Simulation summary

Task: estimate the HISS result for Ti3Se (Cmcm).
Answer: density of electronic states g(E) within roughly 0.2 eV on either side of the Fermi level 0.328 states/eV per atom

Task: estimate the HSE06 result for Au<sub>3</sub>NbS<sub>3</sub>Se (R3m, rhombohedral).
Answer: volumetric mass density 6.692 g/cm³, mean nearest-neighbour (NN) spacing 2.411 Å, a-axis length 8.529 Å, lattice parameter c 10.15 Å and ⟨d⟩ from the Au site to its 6 NNs 2.680 Å

Task: estimate the PBE0 result for SrBr<sub>2</sub> (R-3m, rhombohedral).
Answer: calculated energy gap 6.2 eV

Task: estimate the TPSS result for omega-Ti (remark: doubtful: the average over energy may be far from the value at the Fermi level itself, and can even change the other way).
Answer: density of electronic states g(E) within roughly 0.2 eV on either side of the Fermi level 0.971 states/eV per atom

Task: estimate the r²SCAN result for AlMo<sub>5</sub> (Cmmm, orthorhombic).
Answer: Debye temperature from elastic constants 434.8 K

Task: estimate the rMS-RPBEl result for Nb<sub>8</sub>Ga (I4/mmm, tetragonal).
Answer: density of electronic states g(E) within roughly 0.2 eV on either side of the Fermi level 1.005 states/eV per atom

Task: estimate the HSE06+D3 result for LaSiTe<sub>3</sub> (P-31m, trigonal).
Answer: atomic volume 37 Å³ per atom

Q: What does HSE06 give for Fe<sub>3</sub>GaN (Cmcm, orthorhombic) (biaxially strained by +1% in the (001) plane)?
A: The net magnetic moment μ is 1.9 μ_B/atom.

Task: estimate the HSE06 result for CsNa<sub>2</sub>AsO<sub>4</sub> (I-42m, tetragonal).
Answer: atomic volume 17 Å³ per atom

Task: estimate the GGA-PBEsol result for CaCrS<sub>2</sub> (P4/nmm, tetragonal).
Answer: atomic volume 20 Å³ per atom

Q: What does r²SCAN give for CdGeS<sub>2</sub> (P4/mmm, tetragonal)?
A: The bulk elastic modulus is 76 GPa.

Task: estimate the GGA-PBEsol result for ordered Mg<sub>0.5</sub>Zn<sub>0.5</sub>WO<sub>4</sub> (P2, monoclinic).
Answer: bulk elastic modulus 152 GPa

Q: What does PET-OMat-S (machine-learned potential) give for BeGa2Te4 (I-4) (+2% biaxial strain in the (001) plane)?
A: The atomic volume is 30 Å³ per atom.

Task: estimate the GGA-PBEsol result for Pd<sub>2</sub>MnGa (Fm-3m, cubic).
Answer: atomic volume 14 Å³ per atom

Q: What does GLLB-SC give for Pb<sub>2</sub>CdS<sub>2</sub>Se (Imm2, orthorhombic)?
A: The calculated direct band gap is 1.718 eV.

Task: estimate the HSE06 result for Fe<sub>2</sub>In<sub>3</sub> (P-3m1, trigonal) (biaxially strained by +2% in the (0001) plane).
Answer: calculated energy gap 0.0 eV

Q: What does LDA give for AgCo<sub>4</sub>Ni<sub>3</sub> (P3m1, trigonal)?
A: The net magnetic moment μ is 1.0 μ_B/atom.

Q: What does GGA-PBEsol give for NbPt<sub>3</sub> (Pm-3m, cubic)?
A: The lowest zone-centre optic mode frequency (negative when imaginary) is 107.3 1/cm.

Task: estimate the r²SCAN result for AgCNO (Pnnm).
Answer: electron effective mass 0.77 m_0

Q: What does LDA give for Cu2ZnSiSSe3 (Cm)?
A: The calculated energy gap is 0.5 eV.

Task: estimate the GGA-PBEsol result for RuAsSe (P2<sub>1</sub>/c, monoclinic).
Answer: atomic volume 17 Å³ per atom

Q: What does GGA-PBEsol give for AuHg<sub>4</sub> (I4/mmm, tetragonal) (at the lattice parameters of AuAg<sub>4</sub>)?
A: The calculated energy gap is 0.0 eV.

Q: What does PET-MAD-S 1.6+D3(BJ) (machine-learned potential) give for CsScZnF6 (P312)?
A: The heat of formation is -3.5 eV atom⁻¹.

Task: estimate the GW (G0W0 from PBE) result for RbPbBi (P63mc).
Answer: calculated energy gap 0.3 eV